First-principles data

HfMoN2 [P-3m1]
functional: PET-OMat-S (machine-learned potential)
remark: without LO-TO splitting
ω_max(Γ): 509 cm-1

Ta3VO10 [Pm]
functional: PET-OMAD-S (machine-learned potential)
remark: without LO-TO splitting
ω_max(Γ): 932 cm-1